When Rb2TiF6 (P-3m1) is measured, the density is 3.6 g/cm³.
Q: What does r²SCAN+U give for cubic rubidium hexafluorotitanate(IV)?
A: The density is 3.50 g/cm³ and the energy above competing phases is 21 meV/atom.

Q: What does r2SCAN give for trigonal NbPb₇Se₂ in P3m1?
A: The density is 9.90 g/cm³, the energy above competing phases is 14 meV/atom, the cohesive energy is 3.44 eV/atom and the states at Fermi level is 0.48 per eV per atom.

Task: estimate the r2SCAN result for RbCrH2O in R-3m.
Answer: density 3.89 g/cm³ and cohesive energy 3.29 eV/atom

Task: estimate the r2SCAN result for cubic KCu₃V₄O₁₂ in Im3̄.
Answer: density 5.41 g/cm³, energy above competing phases 77 meV/atom, cohesive energy 5.27 eV/atom and states at Fermi level 0.24 per eV per atom